First-principles data

Calculations on the reaction [C4H12NSi]H* + Hf(NMe2)4 → [C4H12NSi]Hf(NMe2)3* + HNMe2 (Hf(NMe2)4 = tetrakis(dimethylamido)hafnium) at a full inhibitor layer of bis(dimethylamino)dimethylsilane (bound by SiMe2(NMe2)2 + 2 H* → SiC4H13N* + C2H7N; 2.0 per nm²), less one molecule per cell, on amorphous WO3 with an OH density of 4.1 nm⁻², as a model of native W oxide (cell footprint 1.46 nm², gas pressure set to 10 Pa) with transition-state theory on optB88-vdW//r2SCAN+rVV10 (remark: not checked against measurements; one patch of a glass that a learned potential made; with estimated vibrations) yield a lg(r_net / s⁻¹) per site, competing pathways excluded, T = 150 °C of -1.9, a lg(r_net / s⁻¹) per site, competing pathways excluded, T = 250 °C of -2.3 and a lg(r_net / s⁻¹) per site, competing pathways excluded, T = 350 °C of -2.5.
Calculations on adsorbed HCOOH on a fluorinated wz-ZnO (10-10) surface carrying 11.9 F atoms per nm² (molecular adsorbate, areal density 0.75 nm⁻²) with r2SCAN+rVV10 (remark: the surface is metastable, as it has a lower form; at best metastable, as a reacted form is lower in r2SCAN+rVV10) yield a net charge of the adsorbed species by Bader partitioning of 0.05 e and a vacuum energy level shift on adsorption of -0.47 eV.
Calculations on a H_Ge center in Ge with DD-RSH-CAM (remark: an unsure finite-size correction; spin-orbit coupling matters here, and is left out; may be too deep; a charge may not be stable; this method missed its lab check) yield an ε(-/2-) − E_v of 0.37 eV and an E_c − ε(-/2-) of 0.34 eV.
With harmonic transition-state theory on RPBE//rev-vdW-DF2, we obtain for the reaction Pt(CH3)2* → Pt(CH3)* + CH3* on Si-terminated PtSi(011) (axes b < a < c) (remark: a pose with a barely broken bond is lower; the barrier may be too low, as DFT didn't follow the whole path; an earlier saddle may be higher) a log10(k_f/s⁻¹) at 200 °C of 13.0, a log10(k_f/s⁻¹) at 300 °C of 13.0 and a log10(k_f/s⁻¹) at 400 °C of 13.0.
Calculations on Si-H bond cleavage in Si(SiH3)(SnH3)(OH)-H (SiGeSn cluster model) by aqueous HF2⁻ (direct reaction in 1 M etchant without forming an adduct, 3 extra explicit solvent waters) with ωB97M-V/SMD//B3LYP-D4 (remark: this method missed its lab check) yield an electronic energy change on forming the reactant complex from the isolated reactants of -39.6 kJ mol⁻¹, an electronic energy of the transition state relative to the separated reactants (Si-F forms, Si-H breaks and 3 H transfers) of 71.3 kJ/mol and an electronic energy of the exit-channel complex relative to the separated-reactant asymptote of -97.8 kJ mol⁻¹.
With ωB97X-D3(BJ), we obtain for the reactant complex of the gas-phase protolysis PtCl2(CO)2 + (CH3)3CNH2 → Pt((CH3)3CNH)Cl(CO)2 + HCl (singlet) a r_Pt–Cl (bond cleaved in the reaction) of 2.29 Å, a Mayer bond order (MBO) of the Pt–Cl bond cleaved during the reaction of 0.80, a r_H–N (bond cleaved in the reaction) of 1.02 Å, a Mayer bond order (MBO) of the H–N bond cleaved during the reaction of 0.98, a Pt-N internuclear distance for the bond formed in going from reactants to products of 3.56 Å and a Pt-N Mayer bond order (bond formed by the reaction) of 0.00.
With r²SCAN, we obtain for a Zn atom (neighbours O at 1.98, 2.05, 2.08 and 2.09 Å; H at 1.75 Å; nearest metal Ga at 3.03 Å; 1.75 Å from the defect) at interstitial H (charge -1; as H on metal; nearest metals Zn at 1.8 Å, In at 1.9 Å, Ga at 2.6 Å, Zn at 2.7 Å and Ga at 3.4 Å) in a-InGaZnO4 at a low density of 5.53 g/cm³ (remark: such values missed their lab check; a learned potential made the glass; usually not the lowest form at this charge) a ⁶⁷Zn C_Q of 19.0 MHz and an asymmetry parameter η of the electric field gradient tensor of 0.40.
Calculations on gallium-doped zinc blende AlN, 83.3 at.% on the cation sublattice (cell and ions relaxed to zero stress, single Ga40Al8N48 SQS cell) with HSE06 on r2SCAN+rVV10 geometries (remark: not checked against measurements) yield a valence-band-edge shift from the wurtzite phase, referenced to the anions of 0.01 eV and a CBM offset from the wurtzite phase with alignment at the anions of -0.19 eV.
With DD-RSH-CAM, we obtain for Sn on Zn's site in ZnTe (F-43m) a minimum Sn–Zn interatomic distance in charge state -2 of 2.65 Å and an off-center displacement of Sn (charge state -2) of 1.18 Å.
Calculations on an O_As center in CuAu-I ordered In0.5Ga0.5As (mostly random alloy modeled as a (001) monolayer superlattice of In and Ga, +1 charge state, Cs point symmetry) with RPBE at r2SCAN's lattice yield an O–Ga bond length at the defect (64-site supercell, single k-point) of 1.965 Å.
Calculations on GaMe3 adsorbed on Mo(110), with half a layer of O in threefold hollows (2×1) (molecular adsorbate, areal density 0.89 nm⁻²) with r2SCAN+rVV10 (remark: at best metastable, as a reacted form is lower in r2SCAN+rVV10) yield a net charge of the adsorbed species by Bader partitioning of 0.11 e and a work function shift upon adsorption of -0.42 eV.
Calculations on niobium atom replacing molybdenum next to a missing sulfur atom in a free-standing 2H-MoS2 monolayer with r2SCAN+rVV10 (remark: not checked against measurements) yield a formation energy when neutral (from bcc Nb, bcc Mo and α-S) of 2.38 eV.
Calculations on the gas-phase reaction Cr(CO)5(NCMe) → Cr(CO)5 + MeCN (NCMe: acetonitrile) with a collision-limit estimate on CCSD(T)//PBE0-D3(BJ) (remark: not checked against measurements; the program warned about an electronic state) yield an upper-limit estimate of log10(k_∞ / s⁻¹) at T = 200 °C of 3.6, an upper-limit estimate of log10(k_∞ / s⁻¹) at T = 300 °C of 6.2 and an upper-limit estimate of log10(k_∞ / s⁻¹) at T = 400 °C of 8.0.
With scalar-relativistic Hartree-Fock, we obtain for the Sr + Zr system (two neutral atoms in free space) (state: lowest found, energy reference: free atoms) (remark: not checked against measurements) an E_int at R = 0.3 Å of 9502.4 eV, an E_int at R = 0.35 Å of 6340.4 eV, an E_int at R = 0.4 Å of 4454.5 eV, an E_int at R = 0.45 Å of 3259.5 eV, an E_int at R = 0.5 Å of 2329.1 eV and an E_int at R = 0.6 Å of 1270.1 eV.
Calculations on wz-Al0.67Sc0.33N with a cation-site Y concentration of 4.17% (fully relaxed, one Al30Sc16Y2N48 SQS, uniform switching through the layered hexagonal (P6_3/mmc) structure) with DFT-LDA (remark: not checked against measurements) yield a polarization reversal barrier of 51.9 meV per formula unit and a total energy change on polarization reversal with the dopant configuration frozen of 2.1 meV per formula unit.
With ωB97M-V//r2SCAN+rVV10, we obtain for GaCl3 on the hydroxylated (-111) facet of monoclinic-phase ZrO2 bearing 4.5 bridging OH nm⁻² (molecular adsorbate, areal density 0.75 nm⁻²) (remark: not checked against measurements; counts from the monomer, though the vapour can be largely dimers; a bond of the surface opens) an adsorption energy, defined as E(adsorbate/surface) − E(surface) − E(free adsorbate) of -2.97 eV.
Calculations on an O atom (bonded to 1 In, 1 Ga and 1 Zn; 3.85 Å from the defect) at interstitial H (charge +1; as a hydroxyl; nearest metals Ga at 2.4 Å, Zn at 2.7 Å, Zn at 2.8 Å, Zn at 2.9 Å and Ga at 3.0 Å) in a-InGaZnO (In:Ga:Zn = 3:1:1) with LAK on r2SCAN geometries (remark: such values missed their lab check; a learned potential made the glass) yield a C_Q (e²qQ/h) of ¹⁷O of 3.46 MHz.
With r²SCAN, we obtain for an O atom (bonded to 4 Ga; 3.31 Å from the defect) at interstitial H (charge -1; as H on metal; nearest metals Ga at 1.6 Å, Ga at 2.8 Å, Ga at 2.9 Å, Ga at 3.0 Å and Ga at 3.2 Å) in amorphous Ga2O3 (remark: not checked against measurements; a learned potential made the glass; usually not the lowest form at this charge; without the cell's charged background, about 0.2 eV higher per unit of positive charge; with the core hole its sign may differ) an O 1s binding energy shift in the initial-state approximation, relative to the O mean in the pristine film of -0.48 eV and an initial-state chemical shift of the O 1s XPS binding energy from the same atom's defect-free value of 0.02 eV.
With rev-vdW-DF2//r2SCAN+rVV10, we obtain for the reaction N-H* + WF6 → N-WF5* + HF (first ligand exchange) on AlN(10-10) passivated with NH2 on Al and H on N, one on each top-layer atom (0.93 nm² supercell) (remark: r2SCAN+rVV10 missed its lab check on barriers; other bonds change too) an E_a from the adsorbed state of 0.80 eV, an E_TS relative to separated reactants of -0.31 eV, a ΔE‡_rev (adsorbed products) of 1.00 eV and an overall energy barrier including desorption (largest rise from any state to a later one) of 0.80 eV.
With ωB97M-V//ωB97X-D3(BJ), we obtain for gaseous CuH(dmap) (dmap: 1-dimethylamino-2-propoxide) a 2S+1 (ground state) of 2.
Calculations on the reaction SiMe2(NMe2)2 → C6H17N2Si* + H* (by C-H scission; SiMe2(NMe2)2 = bis(dimethylamino)dimethylsilane) on bare W(110) surface (cell footprint 1.13 nm², gas pressure set to 10 Pa) with transition-state theory on optB88-vdW//r2SCAN+rVV10 (remark: r2SCAN+rVV10 missed its lab check on sticking probabilities; assumes that the H is carried off; with estimated vibrations) yield a lg(r_net / s⁻¹) per site, competing pathways excluded, T = 150 °C of 4.3, a lg(r_net / s⁻¹) per site, competing pathways excluded, T = 250 °C of 4.3, a lg(r_net / s⁻¹) per site, competing pathways excluded, T = 350 °C of 4.2 and a lg(r_net / s⁻¹) per site, competing pathways excluded, T = 450 °C of 4.1.
With PBE0-D3(BJ)//ωB97X-D3(BJ), we obtain for the reactant complex of the gas-phase insertion MoOCl4 + SiF2 → MoO(SiClF2)Cl3 (singlet) (remark: not checked against measurements) a H − H(separated reactants) at 298 K of -30.0 kJ mol⁻¹.
Calculations on the fourth transition state in the aqueous cleavage of the Ge-O bond of GeCl3-OGeH3 (a cluster model of GeO2) by HF with H3O⁺ (3 further explicit waters, etchant at 1 mol/L, its parts already together, associative path; at this point: Ge-O breaks and H transfer) with ωB97M-V/SMD//B3LYP-D4 yield a Wiberg bond index (WBI) for the Ge-O bond to the departing group of 0.07, an IAO atomic charge at the Ge centre of 1.30 e and an IAO partial charge of the leaving oxygen atom of -0.73 e.
Calculations on gaseous Ru(PF3)2⁻ (anion of: bis(trifluorophosphine)ruthenium) with ωB97M-V//ωB97X-D3(BJ) yield a lowest-energy spin multiplicity of 2.